Calculated properties

1. diamond-cubic Ge, (Si<sub>Ge</sub>–Ga<sub>Ge</sub>) defect complex, at the measured lattice, charge -1, C3v symmetry, atom: the defect's Si, with 1 Ga and 3 Ge as neighbours: DFT (r2SCAN) Einstein frequency along the stiffest axis (all other atoms fixed) 354 cm-1, Einstein wavenumber along the intermediate principal axis (all other atoms fixed) 344 cm-1, single-atom vibrational frequency in the softest direction with all other atoms frozen 344 cm-1
2. the gas-phase protolysis ScBr3 + CH3C(O)OH → Sc(CH3C(O)O)Br2 + HBr: ωB97X-D3(BJ) S(products) − S(reactants) at 298 K and 1 bar -25.3 J/(mol K), ΔZPE_rxn -12.8 kJ mol⁻¹
3. fluorinated m-HfO<sub>2</sub>(001) with a bridging-F coverage of 7.6 nm⁻², subsequently modified by exchanging O for 2 F at 0.9 nm⁻², recoil ejection of HfF3 from the surface, kick along the outward normal to the group HfF3 as a whole with ligands that it shared with its neighbours, which has 4 Hf-O and 3 F-Hf bonds to the surface and whose Hf lies 2.30 Å below the highest atom, 1.06 nm² cell at 0 K, one trajectory after a recoil of 23.94 eV, the departing fragment being the kicked atoms with any ligands that hung on them, less any that have broken away: r2SCAN molecular dynamics (remark: may be off, as the trajectory didn't conserve energy well) rise of the departing fragment at a time of 13.29 fs 0.57 Å, rise of the departing fragment at a time of 26.16 fs 1.07 Å, rise of the departing fragment at a time of 39.89 fs 1.55 Å, rise of the departing fragment at a time of 54.9 fs 2.03 Å, rise of the departing fragment at a time of 72.59 fs 2.54 Å, rise of the departing fragment at a time of 90.39 fs 3.01 Å
4. amorphous oxide with a metal composition of In:Ga:Zn = 1:4:1, O atom (bonded to 2 Ga and 1 Zn; 3.54 Å from the defect) at interstitial H (charge -1; as a hydroxyl; nearest metals Ga at 2.4 Å, Zn at 2.5 Å, Ga at 2.8 Å, In at 2.8 Å and Zn at 3.0 Å): DFT (r2SCAN) (remark: such values missed their lab check; a learned potential made the glass; metals trap two of the electrons, and in HSE06 such forms are almost never as stable as charge +1) C_Q(¹⁷O) 5.84 MHz, quadrupolar asymmetry parameter η<sub>Q</sub> 0.59